First-principles data

Calculations on a Taᵢ center in cubic boron arsenide (defect charge of +1) with r2SCAN yield a distance from Ta to As (the 4th to 6th nearest As) of 2.65 Å and a stretching force constant between Ta and As (the 4th to 6th nearest As) of 7.8 eV/Å².